At the PBEsol+DMFT level, Rb3RhF6 in R-3 shows a highest long-lived on-site d-electron moment in the paramagnetic (PM) phase of 0.041 μB and a maximum instantaneous local moment of a d shell of 0.792 μB.
According to PET-MAD-S 1.6 (machine-learned potential), Cu<sub>4</sub>TiTe<sub>4</sub> in I-42m, #121 (uniaxial strain ε = +1.5% along [110]) has a cell volume per atom of 24.0 Å³ per atom.
According to DFT (r2SCAN), SrSn2 in Pnma (remark: doubtful: so small a gap may close between the k-points) has a theoretical bandgap of 0.09 eV.
According to PET-OMAD-S+D3(BJ) (machine-learned potential), In<sub>2</sub>AlGaSe<sub>6</sub> in P1, #1 has a cell volume per atom of 25.0 Å³ per atom.
According to v2-sregTM, AgGaO<sub>2</sub> (silver gallium oxide) in I-42d, #122 (uniaxial strain ε = -1.2% along [110]) (remark: doubtful: the gap is so narrow that the bands may be crossed or inverted) has a theoretical lowest direct band-gap energy E<sub>dir</sub> of 0.246 eV. In the lab, unstrained AgGaO2 (β, Pna21) shows a band gap of 2.1 eV.
According to PBEsol+DMFT, Hf3ZrPd2 in P4mm has a theoretical bandgap of 0.00 eV.
At the DFT (PBEsol) level, MgCdZn2TeS3 in Cm shows a cell volume per atom of 23.4 Å³ per atom.
At the DFT (PBEsol) level, MgCd5Te6 in C222 (+3% shear strain between [010] and [001]) shows a total energy per atom referenced to zero strain of 1.818 meV atom⁻¹ and a shearing stress (τ) of 0.571 GPa.